Calculated properties

| Compound | Case | Method | Remark | Result |
|---|---|---|---|---|
| ZnS(110) (B3 structure) with a partially dissociated H₂S layer (1:1 with surface Zn, one-third present as SH + H) | band of the S-H stretch of hydrogen-bonded SH2 bonded to Zn (the higher in wavenumber of 2 such; one mode per cell) at the reacting site after the step S-H* + SiMe3(NMe2) → S-SiMe3* + HNMe2, 1.2 nm² cell | r2SCAN+rVV10 | the product may have lower forms | mean bond length ⟨r⟩ of the stretching bonds 1.391 Å; longitudinal Cartesian force constant between the bonded atoms 16.5 eV/Å²; d(H···S) 2.26 Å |
| Si(100)-(2×1), with one H on each dimer atom | band of the antisymmetric N-C stretch of CH3 bonded to N (mixed with the rock of CH3 bonded to N; one mode per cell) at the reacting site after the step Si-H* + Mo(NtBu)2(NMe2)2 → Si-Mo(NtBu)2(NMe2)* + HNMe2, 1.2 nm² cell | rev-vdW-DF2 | the product may have lower forms | mean bond length ⟨r⟩ of the stretching bonds 1.460 Å |
| α-cristobalite SiO2(101) with 4.9 single silanols per nm² | band of the Hf-C stretch of CH bonded to two C and Hf (mixed with the skeletal bend at CH bonded to two C and Hf; 2 modes per cell) at the reacting site after the step O-H* + HfCp2Me2 → O-Hf(C5H5)2Me* + CH4, 1.6 nm² cell | PBEsol | the product may have lower forms | mean bond length ⟨r⟩ of the stretching bonds 2.488 Å |
| aminated monoclinic HfO₂(001) with 3.8 bridging NH₂ and 3.8 bridging OH per square nanometre | band of the antisymmetric N-H stretch of weakly hydrogen-bonded NH2 bonded to two Hf (one mode per cell) at the reacting site after the step N-H* + MoO2Cl2 → N-MoO2Cl* + HCl, 1.1 nm² cell | PBEsol | the product may have lower forms | mean bond length ⟨r⟩ of the stretching bonds 1.027 Å |
| clean Ru(0001) surface | band of the symmetric C-H stretch of CH3 bonded to three Ru (one mode per cell) at the reacting site before the step Me* → CH2* + H* (earlier: Me is adsorbed alone), 1.0 nm² cell | rev-vdW-DF2 | - | mean bond length ⟨r⟩ of the stretching bonds 1.126 Å |
| amorphous InGaZnO4 with 6.9 OH per nm² | band of the symmetric Si-C stretch of CH3 bonded to Si (one mode per cell) at the reacting site before the step O-H* + O-SiMe2(NMe2)* → (O)2SiMe2* + HNMe2 (earlier: SiMe2(NMe2)2 binds at O-H and loses NMe2 as HNMe2), 1.2 nm² cell | rev-vdW-DF2 | one small patch, and a learned potential made the glass | mean bond length ⟨r⟩ of the stretching bonds 1.868 Å |
| clean Mo(110) surface | band of the antisymmetric C-H stretch of CH2 bonded to C and Zn (mixed with the antisymmetric C-H stretch of CH3 bonded to C; one mode per cell) at the reacting site after the step ZnEt2 → ZnEt* + Et*, 1.1 nm² cell | rev-vdW-DF2 | the product may have lower forms | mean bond length ⟨r⟩ of the stretching bonds 1.104 Å |
| β-Si₃N₄(0001) (NH₂: 6.0 nm⁻², NH: 6.0 nm⁻²) | band of the Si-N stretch of NH bonded to Mo and Si (mixed with the Si-N stretch of NH2 bonded to Si; Mo-N stretch of NH bonded to Mo and Si; one mode per cell) at the reacting site after the step N-H* + Mo(NtBu)2(NMe2)2 → N-Mo(NtBu)2(NMe2)* + HNMe2, 1.5 nm² cell | PBEsol | the product may have lower forms | mean bond length ⟨r⟩ of the stretching bonds 1.738 Å |
| bare hexagonal La₂O₃(0001) | band of the Hf-O stretch of O bonded to Hf and two La (one mode per cell) at the reacting site after the step HfCl4 → HfCl3* + Cl*, 1.2 nm² cell | r2SCAN+rVV10 | other bonds also changed, which the equation doesn't show; the product may have lower forms | mean bond length ⟨r⟩ of the stretching bonds 1.911 Å; longitudinal Cartesian force constant between the bonded atoms 22.6 eV/Å²; relative weight of the specified vibration in the band 79 % |
| hydroxyl-terminated bixbyite Y₂O₃(111) with 3.1 bridging OH groups per square nanometer | band of the antisymmetric Si-C stretch of CH3 bonded to Si (mixed with the rock of CH3 bonded to Si; 2 modes per cell) at the reacting site after the step O-H* + SiMe3(NMe2) → O-SiMe3* + HNMe2, 1.9 nm² cell | rev-vdW-DF2 | the product may have lower forms | mean bond length ⟨r⟩ of the stretching bonds 1.887 Å |
| fully H-covered Ge(111) surface (one terminal H per first-layer Ge) | band of the antisymmetric C-H stretch of CH3 bonded to Si (6 modes per cell) at the reacting site after the step Ge-H* + SiMe3(NMe2) → Ge-SiMe3* + HNMe2, 1.2 nm² cell | PBEsol | the product may have lower forms | mean bond length ⟨r⟩ of the stretching bonds 1.104 Å |
| OH-terminated α-Al₂O₃(0001) with 15.3 bridging OH nm⁻² | band of the antisymmetric Hf-O stretch of OH bonded to Hf (mixed with the bend of OH bonded to Hf; the higher in wavenumber of 2 such; one mode per cell) at the reacting site before the step O-H* + O-Hf(OH)3* → (O)2Hf(OH)2* + H2O (earlier: HfCl4 binds at O-H and loses Cl as HCl, then H2O replaces the grafted group's Cl with OH, releasing HCl (three times)), 1.4 nm² cell | rev-vdW-DF2 | - | mean bond length ⟨r⟩ of the stretching bonds 2.005 Å |
| bare InAs(110) | band of the antisymmetric Si-C stretch of CH3 bonded to Si (mixed with the rock of CH3 bonded to Si; one mode per cell) at the reacting site after the step SiMe3(NMe2) → SiMe3* + NMe2*, 1.6 nm² cell | r2SCAN+rVV10 | the product may have lower forms | mean bond length ⟨r⟩ of the stretching bonds 1.869 Å; longitudinal Cartesian force constant between the bonded atoms 14.2 eV/Å²; relative weight of the specified vibration in the band 49 % |
| bare Rh(111) | band of the antisymmetric Si-C stretch of CH3 bonded to Si (mixed with the rock of CH3 bonded to Si; 2 modes per cell) at the reacting site after the step SiMe3(NMe2) → SiMe3* + NMe2*, 1.0 nm² cell | r2SCAN+rVV10 | the product may have lower forms | mean bond length ⟨r⟩ of the stretching bonds 1.892 Å; longitudinal Cartesian force constant between the bonded atoms 12.7 eV/Å²; relative weight of the specified vibration in the band 56 % |
| clean Al(111) surface | band of the symmetric Si-C stretch of CH3 bonded to Si (one mode per cell) at the reacting site after the step SiMe3(NMe2) → SiMe3* + NMe2*, 1.1 nm² cell | PBEsol | the product may have lower forms | mean bond length ⟨r⟩ of the stretching bonds 1.888 Å |
| GaAs(110), with one OH on each top Ga and one H on each top As | band of the antisymmetric Mo-O stretch of O bonded to Mo (one mode per cell) at the reacting site after the step O-H* + MoO2Cl2 → O-MoO2Cl* + HCl, 1.4 nm² cell | rev-vdW-DF2 | the product may have lower forms | mean bond length ⟨r⟩ of the stretching bonds 1.716 Å |
| hydroxylated (001) surface of monoclinic ZrO₂ with 7.5 bridging OH groups per nm² | band of the antisymmetric Zr-O stretch of O bonded to Hf and two Zr (mixed with the skeletal bend at Hf bonded to three Cl and three O; one mode per cell) at the reacting site after the step O-H* + HfCl4 → O-HfCl3* + HCl, 1.1 nm² cell | rev-vdW-DF2 | the product may have lower forms | mean bond length ⟨r⟩ of the stretching bonds 2.056 Å |
| TiN(111) capped by a complete NH layer at the positions of the next N layer | band of the Mo-N stretch of N bonded to Mo and three Ti (mixed with the symmetric Ti-N stretch of N bonded to Mo and three Ti; one mode per cell) at the reacting site after the step N-H* + MoO2Cl2 → N-MoO2Cl* + HCl, 0.9 nm² cell | rev-vdW-DF2 | an idealized termination; the product may have lower forms | mean bond length ⟨r⟩ of the stretching bonds 1.871 Å |
| clean W(110) surface | band of the Mo-Cl stretch of Cl bonded to Mo and W (one mode per cell) at the reacting site after the step MoCl4* → MoCl3* + Cl* (earlier: MoCl5 dissociates at its bond to Cl), 1.1 nm² cell | rev-vdW-DF2 | the product may have lower forms | mean bond length ⟨r⟩ of the stretching bonds 2.391 Å |